DFT results

LC-ωPBE-D3(BJ)/SMD//B3LYP-D4 gives the breaking of the Si-O bond in a cluster model of SiO2, Si(OH)F2-OSiH3, on reaction with H3PO4 in the aqueous phase (3 added explicit waters, c(etchant) = 1 mol/L, along the associative path) (remark: this method missed its lab check; the change with temperature is unreliable) a log10 of the Eyring rate per bond in s⁻¹ (80 °C, 1 mol/L of etchant) of 3.7 and a log10 of the Eyring rate per bond in s⁻¹ (160 °C, 1 mol/L of etchant) of 3.5.
LC-ωPBE-D3(BJ)/SMD//B3LYP-D4 gives the aqueous cleavage of the Si-N bond of Si(NH2)3-NH2 (a cluster model of silicon nitride) by NH2OH (by its O) (3 added explicit waters, c(etchant) = 1 mol/L, along the associative path) (remark: this method missed its lab check; the change with temperature is unreliable; ωB97M-V's Si-N barriers are far below those from measured etch rates) a log10 of the Eyring rate per bond in s⁻¹ (80 °C, 1 mol/L of etchant) of 2.3.
r2SCAN-D4/SMD//B3LYP-D4 predicts that the breaking of the Ge-Si bond in a cluster model of SiGe, GeH(OH)2-SiH3, on reaction with F⁻ in the aqueous phase (3 added explicit waters, c(etchant) = 1 mol/L, along the associative path) (remark: this method missed its lab check; the change with temperature is unreliable; ωB97M-V's barriers for Ge and SiGe are far above those from measured etch rates) has a log10 of the Eyring rate per bond in s⁻¹ (80 °C, 1 mol/L of etchant) of -7.1.
DLPNO-CCSD(T)/CBS//B3LYP-D4 plus ωB97M-V/SMD solvation gives the aqueous cleavage of the Si-Si bond of Si(OH)3-SiH3 (a cluster model of silicon) by F⁻ (3 further explicit waters, etchant at 1 mol/L, associative path) (remark: this method missed its lab check; the change with temperature is unreliable) a log10 of the Eyring rate per bond in s⁻¹ (80 °C, 1 mol/L of etchant) of 3.0.